compound & symmetry & case & method & remark & result \\
\hline
bare ZrN(100) & - & ordered monolayer of the thiol C10H5F17S (R-SH → RS* + ½ H2, R = 1H,1H,2H,2H-perfluorodecyl), 3.18 molecules per nm², 2 per cell & rev-vdW-DF2 & this kind of calculation missed its lab check; such tilts were far too large & mean tilt angle θ of the tails relative to the surface normal 38.5 degrees \\
initially bare Cu(111) after adding 9.1 Cl per nm² & - & one impact of a neutral 35 eV Ar atom, projectile launched perpendicular to the surface, aimed to miss chlorine at height 1.6 Å by 0.84 Å and copper at depth 0.4 Å by 0.17 Å, 0 K substrate, negative depths lie above the highest host atom & r2SCAN molecular dynamics & one trajectory, not a mean & slab kinetic energy at 38.1 fs 9.76 eV; slab kinetic energy at 56.4 fs 14.93 eV; slab kinetic energy at 94.1 fs 13.59 eV; slab kinetic energy at 138 fs 10.96 eV; slab kinetic energy at 166.2 fs 11.35 eV; slab kinetic energy at 207.9 fs 12.20 eV \\
wet-etch step in which aqueous OH⁻ breaks the W-O bond of the WO$_3$ cluster model WO$_2$(OH)-OWO$_2$OH & - & 1 M etchant, +3 explicit H2O, hydrolytic cleavage & LC-ωPBE-D3(BJ)/SMD//B3LYP-D4 & this method missed its lab check; the change with temperature is unreliable; the vibrations don't confirm a saddle; the metal has fewer neighbors than in many solids, so may react far more easily than its film; the metal may hold too few waters; ωB97M-V's barriers on metals are below measured ones; forms with a further bridge, which can be much lower, were left out & log10 of the reaction rate per bond in 1/s from the Eyring equation at 80 °C with 1 M etchant 7.4 \\
argutite (germanium dioxide) & - & N–N complex (N$_{O}$–N$_{O}$), charge -1, spin 1/2, about C1 symmetry, nucleus: Ge with 5 O at 1.87 to 1.93 Å and 1 N at 1.90 Å, 1.9 Å from the atom with the most spin & PBEsol on HSE06 geometries & - & C$_Q$(⁷³Ge) 33.7 MHz; integrated spin magnetization in the atom's Voronoi volume -0.003 electrons \\
MnCl2(10-14) & - & reaction Mn(PEt3)2* + 2 Cl* → Mn vacancy + MnCl2(PEt3)2(g) at a top Mn atom (originally bonded to 5 Cl), 1.58 nm² cell & r2SCAN+rVV10 & not checked against measurements; a state may be metastable & etch product desorption energy 2.23 eV \\
Si(100)-(2×1), with one Cl on each dimer atom & - & etch step (*Si)2(*SiCl)SiCl + Br(g) → Si-Br-Si, with the radical bridging the two atoms whose bond has parted (Br• breaking the Si-Si dimer bond), 1.18 nm² cell & RPBE//r2SCAN+rVV10 & not checked against measurements; its electronic state is in doubt; other bonds change too; without the halogen atom's spin-orbit coupling & product energy with respect to the separated reactants 0.05 eV \\
the reaction cyclo[C(CH2O)CHCHCHCH]* → cyclo[C(CHO)CHCHCHCH]* + H* on Rh(100) & - & - & harmonic transition-state theory on RPBE//rev-vdW-DF2 & - & 200 °C forward rate constant, log10(k/s⁻¹) 7.2; 300 °C forward rate constant, log10(k/s⁻¹) 8.4; 400 °C forward rate constant, log10(k/s⁻¹) 9.2; 300 °C reverse rate constant per site at unit coverages, log10(k/s⁻¹) 4.5 \\
Hf$_{0.5}$Zr$_{0.5}$O$_2$, tetragonal, S.G. P42/nmc, cation sites 9.38% Sc and 9.38% V & - & zero stress, one Hf$_{13}$Zr$_{13}$Sc$_3$V$_3$O$_{64}$ special quasirandom structure (SQS) & r2SCAN+rVV10 & not checked against measurements; the tetragonal cell is distorted, and is tetragonal only on average & mean optical dielectric constant 5.08 \\
4H-silicon carbide & - & As–C complex (As$_{Si}$–C$_{Si}$), 4H polytype, charge +1, on the Si site with 4 C at 1.88 to 1.89 Å, atom: As with 4 C at 1.92 to 1.98 Å, part of the defect & r2SCAN ΔSCF & such values missed their lab check & As 3d binding energy minus that of arsenic substituting for silicon in charge state +1 -0.05 eV; initial-state component of the As 3d XPS chemical shift, referenced to arsenic substituting for silicon in the +1 charge state -0.03 eV; final-state screening term in ΔE$_B$(As 3d) relative to As_Si(q = +1) -0.02 eV \\
wet-etch step in which aqueous HF$_2$⁻ breaks the Ti-O bond of the TiO$_2$ cluster model Ti(OH)$_3$-OTi(OH)$_3$ & - & 1 M etchant, 6 more waters treated explicitly, bond from the metal to the incoming group forms first & LC-ωPBE-D3(BJ)/SMD//B3LYP-D4 & this method missed its lab check; includes the metal's uptake of water; the metal may hold too few waters; forms with a further bridge, which can be much lower, were left out & Gibbs free energy of association of the separated reactants into the reactant complex at 25 °C -8.1 kJ/mol; Gibbs energy of activation Δ‡G for TS1 measured from the isolated reactants (formation of the Ti-F bond, 25 °C) -2.4 kJ/mol; free-energy difference at 25 °C (first intermediate, with the bond intact and a non-water entering group attached to the metal, minus separated reactants) -31.3 kJ/mol; Gibbs free energy of TS2 (Ti–F bond formation) relative to the separated reactants at 25 °C -20.3 kJ/mol; relative free energy of the bond-intact second intermediate bearing a new non-aqua ligand on the metal (25 °C, sum of isolated reactants set to zero) -56.4 kJ/mol; ΔG(TS3, Ti–O cleavage) vs. separated reactants at 25 °C -27.5 kJ/mol \\
monoclinic HfO2 & P21/c & Al on Hf's site next to Ta on Hf's site, charge +1, spin 1/2, about C1 symmetry, nucleus: O with 3 Hf at 2.03 to 2.16 Å, 2.76 Å from the atom with the most spin & HSE06 & a lower, rearranged state exists & p-orbital spin population in the atom's PAW sphere 0.036 electrons \\
Rh atom dissolved interstitially in amorphous Zr$_2$Al$_2$O$_7$ & - & charge state q = +2, lowest-energy site per supercell, averaged over supercells & r²SCAN & this method missed its lab check; a learned potential made the glass & first-neighbour distance of the Rh atom 2.00 Å \\